{"formula": "magnesium cadmium zinc sulfide (Mg3CdZn2S6)", "sg": "P3m1, trigonal", "xc": "r²SCAN", "calculated density [g/cc]": 3.188, "⟨d_NN⟩ [Å]": 2.400, "lattice constant a [Å]": 3.965, "cell parameter along the c axis [Å]": 19.45, "average distance from the S site to its 4 nearest neighbors [Å]": 2.430}
{"formula": "MnCo2Ge", "sg": "Fm-3m", "xc": "AM05", "remark": "without LO-TO splitting", "highest Γ-point phonon frequency [cm^-1]": 277}
{"formula": "AlAu2Cu9", "sg": "P-3m1", "xc": "r²SCAN", "formation energy per atom [eV/atom]": -0.07}
{"formula": "FePb3SeTe3", "sg": "R3m, rhombohedral", "xc": "SevenNet-l3i5 (machine-learned potential)", "remark": "not the ground state", "volume per atom [Å3/atom]": 30.5}
{"formula": "Sc3AlO", "sg": "Pm-3m", "xc": "r²SCAN+rVV10", "electronic DOS in a window of about ±0.2 eV centered on the Fermi energy [states/eV per atom]": 0.646, "Drude ħω_p (rms average over x, y and z) [eV]": 3.746, "direction-averaged ρλ [10⁻¹⁶ Ω m²]": 13.29}
{"formula": "scandium antimonide (ScSb)", "sg": "P63/mmc, hexagonal", "case": "under 0.5 GPa", "xc": "r²SCAN", "basal-plane ρλ [10⁻¹⁶ Ω m²]": 49.78, "c-axis resistivity scaling figure of merit (ρ_0λ) [10⁻¹⁶ Ω m²]": 72.75}
{"formula": "La3CAs", "sg": "Pm-3m, cubic", "xc": "r²SCAN+D3(BJ)", "remark": "doubtful: it includes the strain energy of another functional's geometry", "formation energy per atom [eV/atom]": -0.66}
{"formula": "hafnium niobium gallium carbide (HfNbGaC)", "sg": "P-3m1, trigonal", "xc": "GGA-PBEsol", "bulk modulus B [GPa]": 169}
{"formula": "Pb4AtI7", "sg": "Cm, monoclinic", "xc": "r²SCAN+rVV10", "volume per atom [Å3/atom]": 42.7}
{"formula": "strontium nickel fluoride (SrNiF6)", "sg": "R-3m, rhombohedral", "xc": "vdW-DF2", "formation energy per atom [eV/atom]": -2.71}
{"formula": "Pb2SnSTe2", "sg": "P3m1, trigonal", "case": "(0001) plane strained biaxially by -0.8%", "xc": "DFT-LDA", "strain energy [meV/atom]": 0.949, "mean in-plane stress σ_∥ (positive = tensile) [GPa]": -0.610}
{"formula": "Sc2SiGeSe6", "sg": "R3, rhombohedral", "case": "(0001) plane strained biaxially by -4.5%", "xc": "r²SCAN+D3(BJ)", "strain energy [meV/atom]": 41.21, "mean in-plane stress σ_∥ (positive = tensile) [GPa]": -6.381}